Calculated properties

compound	symmetry	system	theory	remark	result
ordered Ge0.4375Si0.5625	Cm, no. 8	P_Si defect (site 7 of 9), with 3.7% phosphorus	DFT-r2SCAN	-	average bond length at the dopant site (4 nearest neighbors) 2.397 Å; change in average atomic volume -0.262 %
Ge2Si7C	R3m	(11-20) surface, 3.7 Å film	DFT-PBEsol	-	EA 4.60 eV
VCoAs	Pnma, no. 62	(001) surface plane, t_film = 10.3 Å	PET-OMat-S (machine-learned potential)	-	surface energy σ 1.88 J m-2
InGa3AsSb3	Pm, no. 6	Ge_Sb defect (site 2 of 3), 1 in every 12 substituted	DFT-HSE06	-	calculated occupied-unoccupied gap 0.000 eV
Mg3RhAg2	P-3m1, no. 164	-	DFT-r2SCAN	-	cell length a 4.547 Å; unit-cell edge length c 11.21 Å
AgCuS6	P-1, no. 2	neutral V_S defect (next to 2 Cu and 1 S), 32-atom host supercell, chemical potentials taken from the elemental phases	HSE06+D3(BJ)	doubtful: it includes the strain energy of another functional's geometry	ΔE_f 0.85 eV
RuCo3Ge3Si	R3, no. 146	neutral V_Ge defect, calculated in a cell of 32 atoms	DFT-r2SCAN	-	average nearest-neighbor outward relaxation at the defect site -0.049 Å; maximum displacement of a host atom from its unrelaxed position 0.177 Å
TaWRu6	P4/mmm, no. 123	neutral B_i defect, calculated in a cell of 32 atoms	DFT-r2SCAN	-	electronic DOS in a window of about ±0.4 eV centered on the Fermi energy 0.861 states/eV per atom